Task: estimate the DFT-r2SCAN result for Ba4CoAu (C2/m, #12).
Answer: average of the 6 shortest interatomic distances from the Co site 3.045 Å

Task: estimate the r²SCAN+D3(BJ) result for CoV2S6 (C2/m, #12).
Answer: average of the 6 shortest interatomic distances from the Co site 2.260 Å